Calculated properties

When trigonal ordered Sr0.5Ca0.5CuGa [P-3m1] is calculated with r2SCAN, the average volume per atom is 22 Å3/atom.
We ran HSE12 on rhombohedral LaCoAl4Ge2 [R-3m] and found that its average volume per atom is 19 Å3/atom.
We ran r2SCAN on monoclinic ordered CaAl0.5Ga0.5TaO5 [C2] and found that its average volume per atom is 13 Å3/atom.
When monoclinic Cs2BaCa2Se4 [C2/m] is calculated with r2SCAN, the average volume per atom is 40 Å3/atom.
When rhombohedral ordered Cd0.25Hg0.75S [R3m] (external pressure of 0.5 GPa) is calculated with r2SCAN, the average volume per atom is 26 Å3/atom.
When cubic NbCu3 [Pm-3m] is calculated with WC, the average volume per atom is 13 Å3/atom.
We ran HSE06 on orthorhombic Au3Ag [Pmm2] and found that its average volume per atom is 18 Å3/atom.
We ran HSE06 on SbInO3 [R3c] and found that its average volume per atom is 16 Å3/atom.
We ran r2SCAN on tetragonal ordered Mg0.5Zn0.5Te [P-4m2] (+0.5% isotropic strain within the (100) plane) and found that its average volume per atom is 31 Å3/atom.
When cubic HfPdZn2 [F-43m] is calculated with r2SCAN, the average volume per atom is 16 Å3/atom.
We ran r²SCAN+D3(BJ) on orthorhombic Zr2TiN3 [Immm] and found that its average volume per atom is 11 Å3/atom.
When tetragonal GaAl2N3 [I-4m2] is calculated with PBEsol, the average volume per atom is 11 Å3/atom.